Simulation summary

| Formula | Space group | Case | Method | Remark | Result |
|---|---|---|---|---|---|
| amorphous indium gallium zinc oxide with an atomic ratio of In:Ga:Zn = 3:1:2 | - | O atom (neighbours Ga at 1.86 Å (which has 4 O), In at 2.11 Å (5 O), In at 2.22 Å (5 O); 3.56 Å from the defect) at an O vacancy holding one H (charge -1; as H on metal; the missing O was bonded to 4 In; nearest metals In at 1.9 Å, In at 2.0 Å, In at 2.3 Å, In at 2.3 Å and Ga at 3.5 Å) | LAK ΔSCF on r2SCAN geometries | not checked against measurements; a learned potential made the glass; metals trap two of the electrons, and in HSE06 such forms are almost never as stable as charge +1; without the cell's charged background, about 0.2 eV higher per unit of positive charge | core-level O 1s binding-energy shift (relative to its element's mean in the defect-free film) -0.37 eV |
| free pair of neutral calcium and barium atoms | - | lowest electronic state found, relative to the separated-atom limit | scalar-relativistic Hartree-Fock | not checked against measurements | interaction energy (1.3 Å apart) 70.96 eV; interaction energy (1.4 Å apart) 52.24 eV; interaction energy (1.5 Å apart) 39.07 eV; interaction energy (1.6 Å apart) 29.34 eV; interaction energy (1.8 Å apart) 16.75 eV; interaction energy (2 Å apart) 9.719 eV |
| free pair of neutral phosphorus and chromium atoms | - | head-on impact, CM-frame energies, lowest electronic state obtained | scalar-relativistic PBE0 | not checked against measurements | distance of closest approach (at 1 eV) 1.666 Å; distance of closest approach (at 3 eV) 1.573 Å; distance of closest approach (at 10 eV) 1.393 Å; distance of closest approach (at 30 eV) 1.165 Å; distance of closest approach (at 100 eV) 0.908 Å; distance of closest approach (at 300 eV) 0.687 Å |
| the reaction Ru(cod)* + O* → Ru* + cyclo[CH(O)CH2CH2CHCHCH2CH2CH]* on Ru(0001) | - | cod: 1,5-cyclooctadiene | rev-vdW-DF2 | this method missed its lab check; the saddle is only one stage's, and another may be higher; the barrier may be too low, as DFT didn't follow the whole path; DFT didn't follow the whole path | activation barrier from the separately adsorbed reactants 2.60 eV |
| bare Ir(111) surface | - | reaction AlMe2(OiPr) → AlMe(OiPr)* + Me* (dissociative adsorption), 1.02 nm² simulation cell | r2SCAN+rVV10 | - | Bader charge of the reacting Ir atom at the transition state -0.26 e; Bader charge of the reacting Al atom at the transition state 2.35 e; Bader charge of the reacting C atom at the transition state -0.24 e |
| the reaction ring-C6* → chain-C6* on Si-terminated tetragonal MoSi2(112) | - | chain-C6: a chain of bare carbon atoms, ring-C6: a ring of bare carbon atoms | optB88-vdW//rev-vdW-DF2 | the same calculation in rev-vdW-DF2 missed its lab check; a pose that displaces a surface atom is lower; the surface itself rearranges | activation barrier from the adsorbed reactant 0.83 eV |
| clean germanium (100) surface with buckled Ge-Ge dimers and p(2×2) periodicity | - | etch step (*Ge)2(*GeF)GeF → the surface without it + GeF2(g) (GeF2 leaving, with its neighbour's F; once the site has reacted with 1 F2), in-plane supercell area: 1.28 nm2 | r2SCAN+rVV10 | not checked against measurements; for the first to leave a perfect terrace; it's only for a move to another site | reaction energy (to the adsorbed products, before desorption) 2.19 eV |
| N on O's site in amorphous Ga-Zn oxide (Ga:Zn = 5:1) | - | at an O site originally bonded to Ga at 1.87 Å, Ga at 1.93 Å, Ga at 1.95 Å | DFT-r2SCAN | a learned potential made the glass; not checked against measurements, and a related check on crystals missed; the RPA puts such levels lower in energy; one site in one model | transition level below conduction band (+1/-1) 1.16 eV |
| amorphous SiO2 surface with an OH density of 4.1 nm⁻² | - | reaction O-[C3H9Si]* + HfCl4 → O-HfCl3* + [C3H9Si]Cl at a full inhibitor layer of (dimethylamino)trimethylsilane (bound by SiMe3(NMe2) + H* → SiC3H9* + C2H7N; 2.8 per nm²), less one molecule per cell,, 1.45 nm² supercell, gas pressure 10 Pa | transition-state theory on r2SCAN+rVV10 | not checked against measurements; one patch of a glass that a learned potential made; the slab has a lower form; with estimated vibrations | log10 of the prefactor of the reaction from the adsorbed state in s⁻¹ (250 °C) 13.1; log10 of the rate constant of the reaction from the adsorbed state in s⁻¹ (250 °C) -2.3 |
| Cu | No. 225 | suspended (110)-oriented film, 1.77 nm in thickness,, 14-atomic-layer film with current flowing along [001] at 300 K | PBEsol on rescaled r2SCAN geometries | not checked against measurements | ballistic conductance per width 22.2 G₀/nm; ballistic conductance per cross-sectional area 0.974 ×10¹⁵ S/m²; ratio to the bulk's ballistic conductance per area 0.871; ratio to the bulk's conductivity (at the same constant relaxation time) 0.785 |
| Al2Au | No. 225 | fluorite lattice, pulled along [100], free to deform laterally and in shear | DFT-r2SCAN | past the first instability in r2SCAN | volume change (at 32.5% tensile strain) 10.4 %; volume change (at 35% tensile strain) 11.5 %; volume change (at 37.5% tensile strain) 12.5 %; volume change (at 40% tensile strain) 13.3 % |
| shorted SrRuO3(001)/PbTiO3(001)/SrRuO3(001) MFM stack (tetragonal P4mm ferroelectric, RuO2 electrode termination) | - | 17 cation planes thick, ending in PbO, cubic perovskite SrRuO3 strained to fit the film, abrupt single-domain model, with Sr in place of all the outermost cations at its top interface, polarized away from the top interface | r2SCAN+rVV10 | the same calculation in HSE06 missed its lab check; sensitive to spin; a band edge is near the Fermi level in r2SCAN+rVV10, so carriers may spill into the film | electron barrier (interface that the polarization points away from) 1.68 eV; electron barrier (interface that the polarization points toward) 0.20 eV; hole barrier (interface that the polarization points away from) 0.27 eV; hole barrier (interface that the polarization points toward) 1.75 eV |
| CH2NH* on the Mo/N-terminated β-Mo2N(001) surface | - | - | rev-vdW-DF2 | this method missed its lab check on binding energies | harmonic free energy of adsorption at 10 Pa (200 °C) -1.23 eV; harmonic free energy of adsorption at 10 Pa (300 °C) -0.95 eV; harmonic free energy of adsorption at 10 Pa (400 °C) -0.68 eV |
| amorphous MgSiO3 | - | reaction Mg-O + HF → Mg-F + H-O of one molecule with one Mg-O bond, at one 2.35 Å bond picked as typical, with the attacked Mg bonded to 6 O, and the leaving O to 1 Si and 3 Mg at angles of 79°, 113° and 126° to the bond | r2SCAN+rVV10 | a learned potential made the glass; the molecule falls apart with no barrier | computed gap of the cell at Γ (in the product) 4.38 eV |
| monoclinic Ga2O3 | - | tellurium at the oxygen position (TeO), O site with Ga coordination number 3 and average bond distance 1.91 Å, supercell moment 0 μB for charge +6, 1 μB for charge +5, metastable atomic arrangement for charge +6 | DFT-r2SCAN | it has rearranged away from the named sites; the same atoms are lower as another defect; one charge is never the lowest (negative U); an unsure charge correction; the host also self-traps holes; such energies were too low in their lab check | vertical photoionization energy (hole release from charge +6) 2.05 eV |
| second intermediate in the aqueous cleavage of the Si-Si bond of SiH(GeH3)2-SiH3 (a cluster model of SiGe) by F⁻ | - | 3 further explicit waters, etchant at 1 mol/L, associative path; at this point: with the bond broken and a new group on the center | B3LYP-D4/C-PCM | - | Si-Si distance (bond to the leaving group) 5.142 Å; Si-F distance (new bond) 1.682 Å; angle between the new bond and the bond to the leaving group 150 degrees |
| monoclinic ZrO2 | No. 14 | carbon at the oxygen position (CO), charge +3, spin 1/2, on the O site with 3 Zr at a mean 2.09 Å, about C1 symmetry, nucleus: C with 2 O at 1.38 to 1.39 Å and 3 Zr at 2.33 to 2.64 Å, part of the defect and with the most spin | PBEsol on HSE06 geometries | - | isotropic ¹³C hyperfine coupling a 69.4 MHz; axial ¹³C hyperfine coupling b (A∥ = a + 2b) 48.2 MHz; net spin on the atom (in its Voronoi cell) 0.456 electrons |
| Ag3Pt | No. 221 | r2SCAN-optimized geometry | DFT-HSE06 | - | product ρλ of resistivity and mean free path (constant mean free path) 10.6 ×10⁻¹⁶ Ω m² |
| S in place of one Nb atom 3.3 Å below the Si-terminated NbSi2(10-12) surface | - | S relaxes off the site | BEEF-vdW on rescaled rev-vdW-DF2 geometries | the same calculation in rev-vdW-DF2 missed its lab check on pure metals; metastable, as a structure with a displaced host atom lies lower | substitution energy (S taken from gaseous H2S minus H2, Nb returned to solid Nb) 3.86 eV; segregation energy (from the like site 4.1 Å deep, negative if this site is favored) -0.39 eV |
| amorphous SiBCN with 8% H (modelled as Si28B24N54C8H10) | - | one H2O molecule | transition-state theory on PBE0-D3(BJ) on r2SCAN+rVV10 geometries | not checked against measurements; the glass is a bond-switching model; for the intact gas, which may also react with the glass; may be too low, as a cell with no path isn't counted; uncertain by an order of magnitude or more; a real film may be far more permeable; in some cells what the saddle joins is unconfirmed, or the barrier is only a lower bound for its path, or a lower path may be missing, or the gas only turns or shifts at the saddle | log10 of the permeability in mol/(m s Pa) (dilute gas, 200 °C, median over 4 cells) -19.2; log10 of the permeability in mol/(m s Pa) (dilute gas, 400 °C, median over 4 cells) -18.1 |
| an isolated pair of neutral He and Ca atoms | - | lowest electronic state found, relative to the separate atoms | scalar-relativistic ωB97M-V | not checked against measurements | interaction energy (0.6 Å apart) 81.42 eV; interaction energy (0.7 Å apart) 53.20 eV; interaction energy (0.8 Å apart) 36.69 eV; interaction energy (0.9 Å apart) 25.89 eV; interaction energy (1 Å apart) 18.29 eV; interaction energy (1.1 Å apart) 12.81 eV |
| A-type La2O3 | - | germanium–vacancy defect pair (GeLa–VO), most stable configuration of each charge state | DFT-HSE06 | not checked against measurements | change in formation energy at a hydrostatic volume change of -1.5% (charge +3, Fermi level at the valence band top) 36 meV; change in formation energy at a hydrostatic volume change of +1.5% (charge +3, Fermi level at the valence band top) -56 meV; change in formation energy at -2% biaxial strain in the (001) plane (charge +3, Fermi level at the valence band top) -323 meV; change in formation energy at +2% biaxial strain in the (001) plane (charge +3, Fermi level at the valence band top) 434 meV; change in formation energy at -1% strain under uniaxial stress along [100] in the most favourable orientation (charge +3, Fermi level at the valence band top) 25 meV; change in formation energy at +1% strain under uniaxial stress along [100] in the most favourable orientation (charge +3, Fermi level at the valence band top) -4 meV |
| the gas-phase reaction Y(OtBu)3 + NH3 → Y(NH2)(OtBu)2 + tBuOH | - | - | transition-state theory on ωB97M(2)//PBE0-D3(BJ) | not checked against measurements; the saddle lies below the separated products; the reactants first form a complex; the barrier from the reactants' complex may be much higher | log10 of the rate per molecule in s⁻¹ under 100 Pa of the co-reactant (200 °C) -1.1; log10 of the rate per molecule in s⁻¹ under 100 Pa of the co-reactant (300 °C) 0.6; log10 of the rate per molecule in s⁻¹ under 100 Pa of the co-reactant (400 °C) 1.8 |
| rhombohedral YOF | - | boron at the fluorine position (BF), each chemical potential set to the energy per atom of the pure element | DFT-HSE06 | not checked against measurements | formation energy with Fermi level at valence band top (charge -2) 21.03 eV; formation energy with Fermi level at valence band top (charge -3) 26.92 eV; formation energy with Fermi level at valence band top (charge -4) 33.33 eV |